Computed values

According to DD-PBE0 on HSE06 geometries, the (S_C + V_Si) complex in 4H-carborundum (4H polytype, charge +1, spin 3/2, on the hexagonal site of Si and the quasi-cubic site of C, about Cs symmetry, nucleus: Si with 4 C at 1.84 to 1.89 Å, 1.84 Å from the atom with the most spin) (remark: a state with opposed spins is lower; the ground state is unsure; the isotropic part lacks core polarization) has an isotropic ²⁹Si hyperfine coupling a of 10.3 MHz and an axial ²⁹Si hyperfine coupling b (A∥ = a + 2b) of 0.23 MHz.

According to HSE, the (Ga_Si + Se_Si) complex in diamond cubic elemental silicon (space group Fd-3m, cubic) (charge 0, spin 1/2, about C3v symmetry, nucleus: Si with 4 Si at 2.35 to 2.36 Å, 3.86 Å from the atom with the most spin, mean of 3 alike) (remark: probably depends on the cell's size; the isotropic part lacks core polarization) has an isotropic ²⁹Si hyperfine coupling a of -10.6 MHz and an axial ²⁹Si hyperfine coupling b (A∥ = a + 2b) of -0.66 MHz.

According to PBEsol on HSE06 geometries, Nb_Si in beta-trisilicon tetranitride (space group P63/m, hexagonal) (charge 0, spin 1/2, about Cs symmetry, nucleus: Si with 4 N at 1.70 to 1.73 Å, 3.2 Å from the atom with the most spin) (remark: the isotropic part lacks core polarization) has an isotropic ²⁹Si hyperfine coupling a of -30.5 MHz and an axial ²⁹Si hyperfine coupling b (A∥ = a + 2b) of -2.10 MHz.